Crystal, System, Functional, Remark, QCC C_Q for In-115 [MHz], EFG asymmetry parameter η
underdense amorphous InGaZnO4 of density 5.24 g/cm³, "In atom (bonded to 5 O; to 4 O without the defect; 3.75 Å from the defect) at an O vacancy holding one H (charge -1; as H on metal; the missing O was bonded to 1 In, 1 Ga and 1 Zn; nearest metals Zn at 1.6 Å, Ga at 2.1 Å, In at 2.7 Å, In at 3.6 Å and In at 3.7 Å)", r2SCAN, "such values missed their lab check, which had only other elements; a learned potential made the glass; metals trap two of the electrons, and in HSE06 such forms are almost never as stable as charge +1; includes a lasting rearrangement of the glass", -159, 0.36